Simulation summary

## amorphous InGaZnO4, In atom (bonded to 6 O; 3.75 Å from the defect) at an O vacancy (charge 0; the missing O was bonded to 3 In and 1 Zn; nearest metals In at 1.3 Å, In at 2.1 Å, Zn at 2.2 Å, In at 2.9 Å and Ga at 3.0 Å)
r2SCAN results
remark: not checked against measurements; a learned potential made the glass; with the core hole its sign may differ
initial-state ΔBE(In 1s) vs. the In mean in the defect-free film: 0.20 eV
initial-state indium 1s core-electron binding energy minus that of the same atom without the defect: 0.16 eV